Simulation summary

## SrScPuO6 (P-31c)
r²SCAN+U results
minimum Pu–O interatomic distance: 2.00 Å
minimum Sc–O interatomic distance: 2.11 Å
minimum Sr–O interatomic distance: 2.54 Å

## HfMnIn5 (P4/mmm)
DFT-r2SCAN results
minimum Mn–In interatomic distance: 2.76 Å
nearest-neighbour spacing d(In–In): 3.03 Å
minimum Hf–In interatomic distance: 3.14 Å

## LiCoBO3 (P-1)
r²SCAN+U results
minimum B–O interatomic distance: 1.37 Å
minimum Li–O interatomic distance: 1.90 Å
minimum Co–O interatomic distance: 1.97 Å

## SmCoGa5 (P4/mmm)
DFT-r2SCAN results
minimum Co–Ga interatomic distance: 2.46 Å
minimum Sm–Ga interatomic distance: 2.98 Å

## NbPd2Pt3 (P21/m)
DFT-r2SCAN results
minimum Pd–Pt interatomic distance: 2.69 Å
minimum Nb–Pd interatomic distance: 2.73 Å
minimum Nb–Pt interatomic distance: 2.73 Å

## Mo3PdN (Cmmm)
DFT-r2SCAN results
minimum Mo–N interatomic distance: 2.05 Å
nearest-neighbour spacing d(Pd–Pd): 2.80 Å

## Sc4CoNi2Au (R-3m)
DFT-r2SCAN results
minimum Sc–Ni interatomic distance: 2.65 Å
minimum Sc–Co interatomic distance: 2.69 Å
minimum Sc–Au interatomic distance: 2.83 Å

## Cs3Na2NpCl9 (P-3m1)
r²SCAN+U results
minimum Np–Cl interatomic distance: 2.61 Å
minimum Na–Cl interatomic distance: 2.63 Å
minimum Cs–Cl interatomic distance: 3.46 Å

## LiInMo3O8 (P3m1)
r²SCAN+U results
minimum Li–O interatomic distance: 1.81 Å
minimum Mo–O interatomic distance: 1.97 Å
minimum In–O interatomic distance: 2.15 Å

## LaZn7Al5 (Imm2)
DFT-r2SCAN results
nearest-neighbour spacing d(Zn–Zn): 2.53 Å
minimum Zn–Al interatomic distance: 2.60 Å
nearest-neighbour spacing d(Al–Al): 2.68 Å
minimum La–Zn interatomic distance: 3.11 Å

## Ti4Ge2CN (P-3m1)
DFT-r2SCAN results
minimum Ti–N interatomic distance: 2.10 Å
minimum Ti–C interatomic distance: 2.11 Å
minimum Ti–Ge interatomic distance: 2.71 Å

## Ni2ZnGe2 (P-3m1)
DFT-r2SCAN results
minimum Ni–Ge interatomic distance: 2.35 Å
minimum Ni–Zn interatomic distance: 2.48 Å

## Ag5Br2F5 (P-1)
DFT-r2SCAN results
minimum Ag–F interatomic distance: 2.15 Å
minimum Ag–Br interatomic distance: 2.57 Å

## CaZrRh2 (P4/mmm)
DFT-r2SCAN results
minimum Zr–Rh interatomic distance: 2.77 Å
minimum Ca–Rh interatomic distance: 3.06 Å

## Ni4Sb3Te5 (R3)
DFT-r2SCAN results
minimum Ni–Sb interatomic distance: 2.60 Å
minimum Ni–Te interatomic distance: 2.61 Å

## NiPS3 (R-3)
r²SCAN+rVV10 results
minimum P–S interatomic distance: 2.04 Å
minimum Ni–S interatomic distance: 2.44 Å

## K2NaInBr6 (P21/c)
r²SCAN+rVV10 results
minimum In–Br interatomic distance: 2.68 Å
minimum Na–Br interatomic distance: 2.88 Å
minimum K–Br interatomic distance: 3.25 Å

## TlHg2PdF8 (P-1)
DFT-r2SCAN results
minimum Pd–F interatomic distance: 1.95 Å
minimum Hg–F interatomic distance: 2.04 Å
minimum Tl–F interatomic distance: 2.72 Å

## Ni3Sn-type LaAl3 (P63/mmc)
DFT-r2SCAN results
nearest-neighbour spacing d(Al–Al): 2.75 Å
minimum La–Al interatomic distance: 3.24 Å

## Na2MoCl6 (R-3)
r²SCAN+U+rVV10 results
minimum Mo–Cl interatomic distance: 2.41 Å
minimum Na–Cl interatomic distance: 2.76 Å

## FrYbI3 (Cmcm)
r²SCAN+rVV10 results
minimum Yb–I interatomic distance: 3.11 Å
minimum Fr–I interatomic distance: 3.92 Å

## Re4Al11 (P-1)
DFT-r2SCAN results
minimum Re–Al interatomic distance: 2.46 Å
nearest-neighbour spacing d(Al–Al): 2.59 Å

## TaNi4Zn3 (P4/mmm)
DFT-r2SCAN results
minimum Ni–Zn interatomic distance: 2.47 Å
minimum Ta–Ni interatomic distance: 2.67 Å

## CeBi2NpO8 (P-1)
DFT-r2SCAN results
minimum Np–O interatomic distance: 1.94 Å
minimum Bi–O interatomic distance: 2.24 Å
minimum Ce–O interatomic distance: 2.27 Å